{"formula": "Ba2AlTe4", "sg": "P21/m", "case": "holes", "xc": "r²SCAN + SOC", "remark": "The undoped crystal's own electrons and holes change the coefficient by 10 μV/K or more up to 10²⁰ per cm³ at 300 K, up to 10²¹ at 600 K and up to 10²¹ at 900 K, and the second set's often at heavier doping and lower temperature too. Those values, of which some even have their sign reversed, hang on the overlap, and on giving electrons and holes the same relaxation time. r2SCAN can close a real gap. HSE06 gives these bands no gap", "Seebeck coefficient (1e+18 cm⁻³ doping, 300 K) [μV K⁻¹]": -12, "Seebeck coefficient (1e+19 cm⁻³ doping, 300 K) [μV K⁻¹]": -11, "Seebeck coefficient (1e+20 cm⁻³ doping, 300 K) [μV K⁻¹]": 12, "Seebeck coefficient (1e+21 cm⁻³ doping, 300 K) [μV K⁻¹]": 1}
{"formula": "Pt2CuIn", "sg": "P4/mmm", "case": "electrons", "xc": "r²SCAN + SOC", "remark": "The undoped crystal's own electrons and holes change the coefficient by 10 μV/K or more up to 10²¹ per cm³ at 300 K, up to 10²¹ at 600 K and up to 10²¹ at 900 K, and the second set's often at heavier doping and lower temperature too. Those values, of which some even have their sign reversed, hang on the overlap, and on giving electrons and holes the same relaxation time", "Seebeck coefficient (1e+18 cm⁻³ doping, 300 K) [μV K⁻¹]": 1, "Seebeck coefficient (1e+19 cm⁻³ doping, 300 K) [μV K⁻¹]": 1, "Seebeck coefficient (1e+20 cm⁻³ doping, 300 K) [μV K⁻¹]": 1, "Seebeck coefficient (1e+21 cm⁻³ doping, 300 K) [μV K⁻¹]": 0}
{"formula": "CuGePS", "sg": "R3m, rhombohedral", "case": "electron transport", "xc": "HSE06 + SOC", "Seebeck coefficient (1e+18 cm⁻³ doping, 300 K) [μV K⁻¹]": -467, "Seebeck coefficient (1e+19 cm⁻³ doping, 300 K) [μV K⁻¹]": -274, "Seebeck coefficient (1e+20 cm⁻³ doping, 300 K) [μV K⁻¹]": -110, "Seebeck coefficient (1e+21 cm⁻³ doping, 300 K) [μV K⁻¹]": -34}
{"formula": "Mg3SeS2", "sg": "Cc, monoclinic", "case": "electron transport", "xc": "r²SCAN + SOC", "Seebeck coefficient (1e+18 cm⁻³ doping, 300 K) [μV K⁻¹]": -319, "Seebeck coefficient (1e+19 cm⁻³ doping, 300 K) [μV K⁻¹]": -140, "Seebeck coefficient (1e+20 cm⁻³ doping, 300 K) [μV K⁻¹]": -48}
{"formula": "TaVO5", "sg": "P4/n, tetragonal", "case": "electron transport", "xc": "r²SCAN + SOC", "Seebeck coefficient (1e+18 cm⁻³ doping, 300 K) [μV K⁻¹]": -574, "Seebeck coefficient (1e+19 cm⁻³ doping, 300 K) [μV K⁻¹]": -377, "Seebeck coefficient (1e+20 cm⁻³ doping, 300 K) [μV K⁻¹]": -192, "Seebeck coefficient (1e+21 cm⁻³ doping, 300 K) [μV K⁻¹]": -52}
{"formula": "PrCuSn", "sg": "P63/mmc", "case": "electrons", "xc": "HSE06 hybrid DFT", "Seebeck coefficient (1e+18 cm⁻³ doping, 300 K) [μV K⁻¹]": -7, "Seebeck coefficient (1e+19 cm⁻³ doping, 300 K) [μV K⁻¹]": -7, "Seebeck coefficient (1e+20 cm⁻³ doping, 300 K) [μV K⁻¹]": -7, "Seebeck coefficient (1e+21 cm⁻³ doping, 300 K) [μV K⁻¹]": -10}
{"formula": "BaMgP2O7", "sg": "P21/c, monoclinic", "case": "hole transport", "xc": "r²SCAN + SOC", "remark": "The holes are so heavy that they may hop rather than move in bands, which the calculation assumes", "Seebeck coefficient (1e+18 cm⁻³ doping, 300 K) [μV K⁻¹]": 752, "Seebeck coefficient (1e+19 cm⁻³ doping, 300 K) [μV K⁻¹]": 553, "Seebeck coefficient (1e+20 cm⁻³ doping, 300 K) [μV K⁻¹]": 355, "Seebeck coefficient (1e+21 cm⁻³ doping, 300 K) [μV K⁻¹]": 154}
{"formula": "IrSb2", "sg": "P21/c, monoclinic", "case": "hole transport", "xc": "r²SCAN + SOC", "remark": "The undoped crystal's own electrons and holes change the coefficient by 10 μV/K or more up to 10¹⁸ per cm³ at 600 K and up to 10¹⁹ at 900 K, and the second set's often at heavier doping and lower temperature too. Those values hang on the gap, and on giving electrons and holes the same relaxation time. HSE06 gives these bands a gap of 0.81 eV", "Seebeck coefficient (1e+18 cm⁻³ doping, 300 K) [μV K⁻¹]": 535, "Seebeck coefficient (1e+19 cm⁻³ doping, 300 K) [μV K⁻¹]": 338, "Seebeck coefficient (1e+20 cm⁻³ doping, 300 K) [μV K⁻¹]": 152, "Seebeck coefficient (1e+21 cm⁻³ doping, 300 K) [μV K⁻¹]": 46}
{"formula": "HfPN3", "sg": "C2/c, monoclinic", "case": "hole transport", "xc": "r²SCAN + SOC", "Seebeck coefficient (1e+18 cm⁻³ doping, 300 K) [μV K⁻¹]": 560, "Seebeck coefficient (1e+19 cm⁻³ doping, 300 K) [μV K⁻¹]": 363, "Seebeck coefficient (1e+20 cm⁻³ doping, 300 K) [μV K⁻¹]": 178, "Seebeck coefficient (1e+21 cm⁻³ doping, 300 K) [μV K⁻¹]": 60}
{"formula": "Zn4O3S", "sg": "I-42m, tetragonal", "case": "hole transport", "xc": "HSE06 + SOC", "Seebeck coefficient (1e+18 cm⁻³ doping, 300 K) [μV K⁻¹]": 680, "Seebeck coefficient (1e+19 cm⁻³ doping, 300 K) [μV K⁻¹]": 482, "Seebeck coefficient (1e+20 cm⁻³ doping, 300 K) [μV K⁻¹]": 287, "Seebeck coefficient (1e+21 cm⁻³ doping, 300 K) [μV K⁻¹]": 118}
{"formula": "CuAu-ordered GaAlN2", "case": "electron transport", "xc": "HSE06 + SOC", "Seebeck coefficient (1e+18 cm⁻³ doping, 300 K) [μV K⁻¹]": -330, "Seebeck coefficient (1e+19 cm⁻³ doping, 300 K) [μV K⁻¹]": -149, "Seebeck coefficient (1e+20 cm⁻³ doping, 300 K) [μV K⁻¹]": -44}
{"formula": "La2Zr2O7", "sg": "Cmc21", "case": "holes", "xc": "HSE06 + SOC", "remark": "The holes are so heavy that they may hop rather than move in bands, which the calculation assumes", "Seebeck coefficient (1e+18 cm⁻³ doping, 300 K) [μV K⁻¹]": 743, "Seebeck coefficient (1e+19 cm⁻³ doping, 300 K) [μV K⁻¹]": 544, "Seebeck coefficient (1e+20 cm⁻³ doping, 300 K) [μV K⁻¹]": 348, "Seebeck coefficient (1e+21 cm⁻³ doping, 300 K) [μV K⁻¹]": 169}
{"formula": "cubic perovskite RbPbF3", "sg": "Pm-3m, cubic", "case": "electron transport", "xc": "HSE06 + SOC", "Seebeck coefficient (1e+18 cm⁻³ doping, 300 K) [μV K⁻¹]": -381, "Seebeck coefficient (1e+19 cm⁻³ doping, 300 K) [μV K⁻¹]": -193, "Seebeck coefficient (1e+20 cm⁻³ doping, 300 K) [μV K⁻¹]": -61}
{"formula": "CaAgBi", "sg": "P63mc, hexagonal", "case": "electron transport", "xc": "r²SCAN + SOC", "remark": "The undoped crystal's own electrons and holes change the coefficient by 10 μV/K or more up to 10²⁰ per cm³ at 300 K, up to 10²⁰ at 600 K and up to 10²¹ at 900 K, and the second set's often at heavier doping and lower temperature too. Those values hang on the overlap, and on giving electrons and holes the same relaxation time. r2SCAN can close a real gap. HSE06 gives these bands no gap", "Seebeck coefficient (1e+18 cm⁻³ doping, 300 K) [μV K⁻¹]": -45, "Seebeck coefficient (1e+19 cm⁻³ doping, 300 K) [μV K⁻¹]": -47, "Seebeck coefficient (1e+20 cm⁻³ doping, 300 K) [μV K⁻¹]": -59, "Seebeck coefficient (1e+21 cm⁻³ doping, 300 K) [μV K⁻¹]": -54}
{"formula": "Ag3SbS4", "sg": "Pmn21, orthorhombic", "case": "hole transport", "xc": "r²SCAN + SOC", "remark": "The undoped crystal's own electrons and holes change the coefficient by 10 μV/K or more up to 10¹⁸ per cm³ at 600 K and up to 10¹⁹ at 900 K, and the second set's often at heavier doping and lower temperature too. Those values, of which some even have their sign reversed, hang on the gap, and on giving electrons and holes the same relaxation time. r2SCAN usually makes a gap too narrow. HSE06 gives these bands a gap of 1.20 eV", "Seebeck coefficient (1e+18 cm⁻³ doping, 300 K) [μV K⁻¹]": 512, "Seebeck coefficient (1e+19 cm⁻³ doping, 300 K) [μV K⁻¹]": 320, "Seebeck coefficient (1e+20 cm⁻³ doping, 300 K) [μV K⁻¹]": 165, "Seebeck coefficient (1e+21 cm⁻³ doping, 300 K) [μV K⁻¹]": 78}
{"formula": "BaPtS2", "sg": "Cmcm, orthorhombic", "case": "hole transport", "xc": "HSE06 + SOC", "Seebeck coefficient (1e+18 cm⁻³ doping, 300 K) [μV K⁻¹]": 633, "Seebeck coefficient (1e+19 cm⁻³ doping, 300 K) [μV K⁻¹]": 435, "Seebeck coefficient (1e+20 cm⁻³ doping, 300 K) [μV K⁻¹]": 238, "Seebeck coefficient (1e+21 cm⁻³ doping, 300 K) [μV K⁻¹]": 67}
{"formula": "Ag2AlBSe4", "sg": "I-4", "case": "electrons", "xc": "HSE06 + SOC", "Seebeck coefficient (1e+18 cm⁻³ doping, 300 K) [μV K⁻¹]": -262, "Seebeck coefficient (1e+19 cm⁻³ doping, 300 K) [μV K⁻¹]": -99, "Seebeck coefficient (1e+20 cm⁻³ doping, 300 K) [μV K⁻¹]": -26}
{"formula": "Y2Ge2O7", "sg": "P43212, tetragonal", "case": "electron transport", "xc": "HSE06 + SOC", "Seebeck coefficient (1e+18 cm⁻³ doping, 300 K) [μV K⁻¹]": -393, "Seebeck coefficient (1e+19 cm⁻³ doping, 300 K) [μV K⁻¹]": -204, "Seebeck coefficient (1e+20 cm⁻³ doping, 300 K) [μV K⁻¹]": -64}
{"formula": "TaRuAs", "sg": "F-43m, cubic", "case": "hole transport", "xc": "HSE06 + SOC", "Seebeck coefficient (1e+18 cm⁻³ doping, 300 K) [μV K⁻¹]": 578, "Seebeck coefficient (1e+19 cm⁻³ doping, 300 K) [μV K⁻¹]": 382, "Seebeck coefficient (1e+20 cm⁻³ doping, 300 K) [μV K⁻¹]": 200, "Seebeck coefficient (1e+21 cm⁻³ doping, 300 K) [μV K⁻¹]": 74}
{"formula": "Mg(ClO3)2·2H2O", "sg": "P21/c, monoclinic", "case": "hole transport", "xc": "r²SCAN + SOC", "Seebeck coefficient (1e+18 cm⁻³ doping, 300 K) [μV K⁻¹]": 671, "Seebeck coefficient (1e+19 cm⁻³ doping, 300 K) [μV K⁻¹]": 474, "Seebeck coefficient (1e+20 cm⁻³ doping, 300 K) [μV K⁻¹]": 284, "Seebeck coefficient (1e+21 cm⁻³ doping, 300 K) [μV K⁻¹]": 140}
{"formula": "Cu2SiO3", "sg": "Cmc21", "case": "holes", "xc": "r²SCAN + SOC", "Seebeck coefficient (1e+18 cm⁻³ doping, 300 K) [μV K⁻¹]": 636, "Seebeck coefficient (1e+19 cm⁻³ doping, 300 K) [μV K⁻¹]": 439, "Seebeck coefficient (1e+20 cm⁻³ doping, 300 K) [μV K⁻¹]": 251, "Seebeck coefficient (1e+21 cm⁻³ doping, 300 K) [μV K⁻¹]": 122}
{"formula": "NbBr4", "sg": "C2/m, monoclinic", "case": "hole transport", "xc": "r²SCAN + SOC", "remark": "The undoped crystal's own electrons and holes change the coefficient by 10 μV/K or more up to 10¹⁸ per cm³ at 600 K and up to 10¹⁹ at 900 K, and the second set's often at heavier doping and lower temperature too. Those values, of which some even have their sign reversed, hang on the gap, and on giving electrons and holes the same relaxation time. r2SCAN usually makes a gap too narrow. HSE06 gives these bands a gap of 1.75 eV; The holes are so heavy that they may hop rather than move in bands, which the calculation assumes", "Seebeck coefficient (1e+18 cm⁻³ doping, 300 K) [μV K⁻¹]": 767, "Seebeck coefficient (1e+19 cm⁻³ doping, 300 K) [μV K⁻¹]": 569, "Seebeck coefficient (1e+20 cm⁻³ doping, 300 K) [μV K⁻¹]": 370, "Seebeck coefficient (1e+21 cm⁻³ doping, 300 K) [μV K⁻¹]": 161}
{"formula": "double perovskite Ba2ScSbO6", "case": "hole transport", "xc": "r²SCAN + SOC", "Seebeck coefficient (1e+18 cm⁻³ doping, 300 K) [μV K⁻¹]": 740, "Seebeck coefficient (1e+19 cm⁻³ doping, 300 K) [μV K⁻¹]": 542, "Seebeck coefficient (1e+20 cm⁻³ doping, 300 K) [μV K⁻¹]": 345, "Seebeck coefficient (1e+21 cm⁻³ doping, 300 K) [μV K⁻¹]": 159}
{"formula": "MoO3", "sg": "Pnma", "case": "electrons", "xc": "r²SCAN + SOC", "Seebeck coefficient (1e+18 cm⁻³ doping, 300 K) [μV K⁻¹]": -605, "Seebeck coefficient (1e+19 cm⁻³ doping, 300 K) [μV K⁻¹]": -409, "Seebeck coefficient (1e+20 cm⁻³ doping, 300 K) [μV K⁻¹]": -225, "Seebeck coefficient (1e+21 cm⁻³ doping, 300 K) [μV K⁻¹]": -60}